Calculated properties

Ir4 V3 W1 [Cmmm]; r2SCAN; μ_0M: 0.073 T; spin polarization at the Fermi level: 14 %
PbMnPuO5 [C2/c]; r2SCAN+U; magnitude of the Mn spin magnetic moment with spin-orbit coupling: 3.86 Bohr magnetons; magnitude of the Pu spin magnetic moment with spin-orbit coupling: 2.12 Bohr magnetons; total m_s (with SOC): 6.89 μB per formula unit
F6 Mg1 Ni1 Pb1 [P3̄1c]; r2SCAN+U; density-of-states mass of conduction electrons: 11 mₑ; effective conduction band density of states (300 K): 9.1e+20 per cm³; E(next same-spin CB) − E(lowest CB): 0.02 eV; hole mass: 2.3 mₑ; DOS effective mass m*_DOS (holes): 3.5 mₑ; effective valence band density of states (300 K): 1.6e+20 per cm³
Cl8 Nb1 Sn2 [C2/m]; HSE06; theoretical band gap: 1.55 eV
YCo2NiB [P4/mmm]; r2SCAN; heat of formation: -0.26 eV/atom
Li3 Pu1 Sc2 Te6 [C2/m]; r2SCAN+rVV10; magnetic moment: 0.00 Bohr magnetons per atom
Al1 Ca3 Fe1 O12 Si3 [Ia3̄]; r2SCAN+U; magnetic moment: 0.00 Bohr magnetons per atom
Al3 C3 Mn4 Mo2 [C2/c]; r2SCAN; mean Mo Bader volume: 15.3 Å³; mean Mn Bader volume: 11.6 Å³; mean Al Bader volume: 12.7 Å³; mean C Bader volume: 9.3 Å³
H2 Mo1 Np1 O6 [P1̄]; r2SCAN shifted to the HSE06 gap; theoretical energy difference ΔE (absorption onset minus band gap): 0.00 eV; photon energy hν at the 10 per micron onset of direct absorption: 2.15 eV; direct optical absorption coefficient α at λ = 589 nm: 7.1 per μm; maximum theoretical PV efficiency for a 0.5-micrometer-thick absorber (direct absorption only): 22.6 %
AgSe2O5 [C2/c]; r2SCAN+rVV10; effective mass of electrons: 3.00 mₑ
La3PdSi3 [C2/m]; r2SCAN; mean La Bader volume: 24.1 Å³; mean Pd Bader volume: 23.8 Å³; mean Si Bader volume: 25.1 Å³
Ir1 La3 Mg3 Pd2 [P6̄2m]; r2SCAN; nearest-neighbour bond length d(Mg–Ir): 2.76 Å; nearest-neighbour bond length d(Mg–Pd): 3.00 Å; nearest-neighbour bond length d(La–Ir): 3.09 Å
H4 N6 [Pcca]; r2SCAN+rVV10; heat of formation: 0.00 eV/atom
Cl6 Nb1 O4 Pr3 [P6₃/m]; r2SCAN; energy separation between the two highest valence bands: 0.00 eV
Ca1 Cu1 O7 P2 [P1̄]; r2SCAN; electron effective mass along [110]: 9.7 mₑ; m_e* (4° from [11̄0]): 24 mₑ
C14 Laves phase TbRe₂; r2SCAN; mean atomic volume: 18.6 A^3/atom